1. Sn<sub>2</sub>S<sub>3</sub>Se in Ima2, biaxially strained by +0.5% in the (001) plane: PBE energy relative to the unstrained cell 0.190 meV/atom, mean in-plane stress, positive in tension 0.396 GPa
2. magnesium cadmium zinc oxide (MgCdZn<sub>4</sub>O<sub>6</sub>) in Cm, -0.8% uniaxial strain parallel to [010]: PBE+D3(BJ) mean electron effective mass 0.15 electron masses
3. Cu<sub>3</sub>TeS<sub>3</sub>Cl in R3m, biaxially strained by -0.8% in the (10-10) plane: PBE+D3(BJ) hole mass (harmonic mean over directions) 0.909 m_e
4. titanium ruthenium silicide (TiRuSi) in Pnma, shear strain of +1.5% between the [001] and [010] directions: PET-OMat-S (machine-learned potential) energy relative to the unstrained cell 0.872 meV/atom, shear stress 1.311 GPa